formula, symmetry, case, method, remark, energy of formation [eV per atom], experiment
HgGeI₄, -, nanosheet, PW91, doubtful: it includes the strain energy of another functional's geometry, -0.40, -
ordered Ga₀.₅Al₀.₅As₀.₅Sb₀.₅, "R3m, no. 160", -, SCAN, doubtful: it includes the strain energy of another functional's geometry, -0.33, -
CaFe₉Si₂, "I4₁/amd, no. 141", -, GGA-PBE, -, -0.15, -
ordered SrZn₂.₅Cd₂.₅, "P-6m2, no. 187", -, PW91, -, -0.20, -
MoAg, "Cmme, no. 67", -, GGA-PBEsol, -, 0.25, -
tistarite (Ti₂O₃), -, -, GGA-PBEsol, -, -3.04, formation enthalpy = -3.147 eV/atom (298 K)
ZrV₃Si₈, "C222, no. 21", -, GGA-PBEsol, -, -0.53, -
ordered GaP₀.₅As₀.₅, "Ima2, no. 46", -, r2SCAN+D3(BJ), doubtful: it includes the strain energy of another functional's geometry, -0.47, -